Calculated properties

Crystal	Symmetry	System	Theory	Remark	Result	experiment
Fe<sub>7</sub>Ni	Pmmm, #47	biaxially strained by -2.25% in the (001) plane	r²SCAN	-	electronic density of states near the Fermi level (within about 0.2 eV) 0.515 states/eV per atom; near-E<sub>F</sub> spin polarization -49.68 %; largest local spin magnetic moment μ<sub>spin</sub> 3.005 μ_B; strain energy per atom 13.06 meV/atom; avg. in-plane stress (+ = tension) -8.634 GPa	-
Be2CuScTe4	I-42m	-	HSE	-	calculated band gap 2.02 eV	-
Cd<sub>2</sub>HgZnS<sub>4</sub>	Pm, #6	-	GLLB-SC	-	calculated band gap 1.78 eV	-
N-Nb2O5	C2/m	+2% biaxial strain in the (001) plane	HSE	-	electron effective mass m* 0.81 m_e	unstrained Nb2O5 (phase not stated): electron mass 3 m_e (density-of-states)
BaYSe<sub>2</sub>Cl	P4/mmm, #123	-	r²SCAN	-	θ<sub>D</sub> from elastic constants 250.3 K	-
MgRhCuZn	Pmmm, #47	-	TPSS	doubtful: it includes the strain energy of another functional's geometry	formation energy from the elements -0.31 eV per atom	-
Fe3Co	Immm	-	MEAM (force field)	-	G<sub>H</sub> 79.21 GPa; Hill-averaged Young's modulus 209.5 GPa; Poisson's ratio (Voigt–Reuss–Hill average) 0.322; longitudinal wave speed c<sub>L</sub> in a polycrystal 6.116 km/s; aggregate shear-wave velocity V<sub>S</sub> 3.132 km/s; θ<sub>D</sub> from elastic constants 460.9 K	-
In<sub>2</sub>O	P-3m1, #164	-	HSE	doubtful: it includes the strain energy of another functional's geometry	formation energy from the elements -0.60 eV per atom	-